Computed values

- MgZnTe2 (space group P3m1): PBEsol cell volume per atom 30.6 Å3/atom
- WSSe, P-for-S substitution in a sheet, 1 in 12: revTPSS (remark: doubtful: it includes the strain energy of another functional's geometry) substitution energy 1.91 eV
- iron arsenide FeAs2 (space group Pnnm, #58), (010) surface plane, 17.6 Å film: PBE (remark: doubtful) γ_surf 1.30 J/m2
- ScInAlGaO6 (space group R3): LDA (remark: doubtful: it includes the strain energy of another functional's geometry) energy relative to the composition-weighted average of ScInAl2O6 and ScInGa2O6 in their R3 forms 1.135 meV atom⁻¹
- Hf3W3C5 (space group Cm), neutral W-on-Hf antisite (site 2 of 2), 33-atom cell: r2SCAN average outward displacement of the defect's nearest neighbors -0.031 Å, greatest distance moved by any host atom 0.081 Å
- intermetallic Be4CuZn (space group F-43m, #216), neutral vacant Cu site, 48-atom cell: PBEsol density of states within about 0.4 eV of the Fermi energy 0.153 states/eV per atom
- PdNiGe (space group P4/nmm), (100) surface, 9.0 Å film: r2SCAN calculated E_g 0.00 eV
- As2Se3 (space group C2/m, #12), nanosheet, 2 layers: HSE03 (remark: doubtful: the step to a band edge, which was taken from another method's bands, may not hold here) calculated E_g 1.12 eV; vs measured: bulk As2Se3 (amorphous): optical gap = 1.76 eV (298 K, Tauc gap)
- Co6Pd (space group C2/m): MACE-MPA-0 (machine-learned potential) cell volume per atom 11.7 Å3/atom
- K4IBr2Cl (space group I4/mmm, #139): PET-OMat-S (machine-learned potential) θ_D^el 154.8 K
- Nb3Se2S4 (space group P1, #1): rev-vdW-DF2 enthalpy of formation -1.10 eV per atom
- diamond cubic Si (space group Fd-3m): PBEsol calculated largest E_g near the Fermi energy 0.466 eV, calculated highest occupied to lowest unoccupied eigenvalue gap 0.466 eV; vs measured: band gap = 1.11 eV (diamond, 298 K)
- chalcopyrite CuGaSe2(110) surface, 7.9 Å film: PBEsol ionization potential 5.18 eV
- Mg2SnSiN4(100) surface (space group I-4, #82), 4.7 Å film: PBEsol ionization potential 4.44 eV
- titanium tantalum silicide TiTaSi2 (space group Immm, #71): PBEsol density of states within about 0.4 eV of the Fermi energy 0.497 states/eV per atom
- titanium arsenide TiAs (space group P63/mmc, #194), (11-20) surface plane, 9.1 Å film: PW91 workfunction 4.12 eV